Computed values

According to r²SCAN, Mg<sub>2</sub>NbPt<sub>9</sub> intermetallic [P4/mmm] has a closest Mg–Pt contact distance of 2.75 Å, a closest Nb–Pt contact distance of 2.77 Å and a minimum Pt–Pt interatomic distance of 2.77 Å. At the r²SCAN level, Zr5SnSb3 [P63/mcm] shows a closest Zr–Sn contact distance of 2.89 Å, a closest Zr–Sb contact distance of 2.92 Å and a minimum Zr–Zr interatomic distance of 2.96 Å. At the r²SCAN level, Li3HoBiSb [P3m1] shows a closest Li–Sb contact distance of 2.73 Å, a closest Li–Bi contact distance of 2.76 Å, a minimum Li–Li interatomic distance of 2.84 Å and a closest Ho–Sb contact distance of 3.17 Å. According to r²SCAN, Li<sub>3</sub>Y<sub>3</sub>ZrSe<sub>8</sub> (lithium yttrium zirconium selenide) [R-3m] has a closest Zr–Se contact distance of 2.72 Å, a closest Li–Se contact distance of 2.82 Å and a closest Y–Se contact distance of 2.85 Å.